Calculated properties

InGa (P4/mmm), (211) surface
functional: GGA-PBEsol
work function: 4.1 eV

Ba₂NdFeO₆ (Fm3̄m)
functional: r2SCAN+U
remark: 4f moments left out
magnetic moment: 0.0 μ_B/atom

Pt₂P₂S₃ (C2/c)
functional: Meep, on r2SCAN with the gap of HSE06
extinction ratio of the wire-grid polariser at a wavelength of 248 nm: 41.4 dB
248 nm transmittance as a wire-grid polarizer: 41 %

Ba₂Nb₂O₅ (P4/mmm)
functional: r2SCAN, for the best-conducting or the mean polarisation
lowest plasmon energy for the most conductive or the average polarisation: 2.53 eV

Al₃SiCN₃ (Pmn2₁)
functional: r²SCAN
G-modulus: 141 GPa
Young's modulus (Y): 346 GPa

CH₂O₂F₂·HF (P2₁)
functional: r2SCAN+rVV10
bulk elastic modulus: 14 GPa

Mg₂CuGa₄ (P4/mmm)
functional: r²SCAN
magnetic moment: 0.0 μ_B/atom

AgO₂ (P3̄m1)
functional: r2SCAN+rVV10
theoretical density: 6.83 g/cm^3
formation energy ΔE_cp relative to the most competing phases: 459 meV/atom
energy of cohesion: 2.64 eV atom⁻¹
density of states at the Fermi level: 0.41 per eV per atom